Simulation summary

Crystal, Symmetry, Method, Result
B2 Ca1 Rh2, Fddd, DFT-r2SCAN, "spin polarisation of the current, negative for the minority spin 0.0 %; lowest plasma frequency of any direction 1.85 eV; highest plasma frequency of any direction 2.61 eV; resistivity times mean free path 41.3 10⁻¹⁶ Ω m²; resistivity times mean free path, along the best axis 33.4 10⁻¹⁶ Ω m²; resistivity times mean free path, along the worst axis 66.8 10⁻¹⁶ Ω m²"
Se4 Zr3, P6_3/m, DFT-r2SCAN, "spin polarisation of the current, negative for the minority spin 0.0 %; lowest plasma frequency of any direction 1.63 eV; highest plasma frequency of any direction 1.90 eV; resistivity times mean free path 58.1 10⁻¹⁶ Ω m²; resistivity times mean free path, along the best axis 52.9 10⁻¹⁶ Ω m²; resistivity times mean free path, along the worst axis 72.0 10⁻¹⁶ Ω m²"
YReC2, P63/mmc, DFT-r2SCAN, "spin polarisation of the current, negative for the minority spin 0.0 %; lowest plasma frequency of any direction 0.29 eV; highest plasma frequency of any direction 3.22 eV; resistivity times mean free path 45.8 10⁻¹⁶ Ω m²; resistivity times mean free path, along the best axis 30.6 10⁻¹⁶ Ω m²; Fermi velocity 6.31 10⁵ m/s"
Ba3Ga2Al3, P63/mmc, r2SCAN+rVV10, "spin polarisation of the current, negative for the minority spin 0.0 %; root-mean-square Fermi velocity 3.90 10⁵ m/s; lowest plasma frequency of any direction 2.39 eV; resistivity times mean free path 30.9 10⁻¹⁶ Ω m²; resistivity times mean free path, along the best axis 29.9 10⁻¹⁶ Ω m²; resistivity times mean free path, along the worst axis 31.5 10⁻¹⁶ Ω m²"